First-principles data

With r²SCAN, we obtain for the (010) surface of Sn2STe (space group Cm) (4.3 Å film) a calculated Eg^dir of 1.556 eV.
With GGA-PBEsol, we obtain for Pb substituting for Ge (next to 6 Ni and 2 Si) in PdNi7Ge4Si4 (space group Pm) (12.5% Pb) a D(E) averaged from about 0.4 eV below to about 0.4 eV above EF of 0.313 states/eV per atom.
Calculations on the (11-20) facet of MgGeN2 (magnesium germanium nitride) (space group P3m1) (6.5 Å thick film) with HSE06@PBE yield an E_vac − E_CBM of 3.85 eV.
Calculations on HfTeS2 (space group P21/m) with PBE+D3(BJ) yield an average interlayer spacing of 9.375 Å.
Calculations on Cd2HfO4 (space group Pbam) with MACE-MPA-0 (machine-learned potential) yield a mean atomic volume of 13.6 A^3/atom.
With GGA-PBEsol, we obtain for a neutral Ga-on-In antisite in InGaAl2O6 (space group R3) (40-atom cell) a calculated largest eigenvalue gap in the neighborhood of the Fermi level of 3.139 eV and a calculated HOMO-LUMO energy gap ΔEHL of 3.139 eV.
Calculations on SnPtTe4(100) (space group C2/m) (5.5 Å thick film) with r²SCAN yield an E_vac − E_CBM of 4.94 eV.
With r²SCAN, we obtain for ZnCd2Mn3Te6 (space group P312) (remark: not the ground state) a D(E) averaged from about 0.4 eV below to about 0.4 eV above EF of 0.168 states/eV per atom, a spin polarisation near the Fermi level of 37.51 % and a maximum local spin moment of 4.441 μ_B.
With PBEsol+U, we obtain for Bi substituting for W in 2H-WSe2 (space group P63/mmc) (1 in 8) (remark: doubtful) a M_tot per cell of 0.002 μ_B and a maximum local spin moment of 0.000 μ_B.
With GGA-PBEsol, we obtain for the (110) surface of chalcopyrite CdGeAs2 (space group I-42d) (12.6 Å film) an E_vac − E_CBM of 4.41 eV.
Calculations on cubic antiperovskite Ca3NBi with PBE+D4 yield a formation energy of -1.04 eV per atom.
Calculations on HfTiGe2Si2 (space group F222) with rev-vdW-DF2 yield a D(E) averaged from about 0.4 eV below to about 0.4 eV above EF of 0.359 states/eV per atom.
Calculations on the (001) surface of HfTiN2 (space group Pmmn) (12.5 Å film) with GGA-PBE yield an average nearest-neighbor distance of 2.144 Å, an extent of the slab's atomic coordinates along the surface normal of 10.65 Å and a shortest interatomic distance d_min of 2.068 Å.
Calculations on a (010)-oriented slab of PdNiSi2 (around 12 Å in thickness, indices relative to the ordered structure's axes, outermost Pd exchanged for Ir) with GGA-PBEsol yield a work function of 4.80 eV.
Calculations on Nb2S5(100) (space group C2) (11.7 Å thick film) with r²SCAN yield an E_vac − E_VBM of 6.47 eV.
With GGA-PBE, we obtain for monoclinic GaAlO3 (remark: doubtful: it includes the strain energy of another functional's geometry) a formation energy of -2.33 eV per atom.